Computed values

pristine Cu(111), surface Cu atom (bonded to 9 Cu, and to C of the adsorbate; 0.4 Å above the adsorbate-free surface's top heavy atom) beside intact adsorbed 1,3-dimethylimidazol-2-ylidene, 1.14 nm⁻² coverage
functional: PBEsol ΔSCF on r2SCAN+rVV10 geometries
remark: its lab check passed, but had no case like this
copper 2p3/2 electron binding energy below the Fermi level after calibration against a single experimental peak: 932.82 eV
binding energy offset of the copper 2p3/2 photoemission peak from the substrate's own peak: 0.01 eV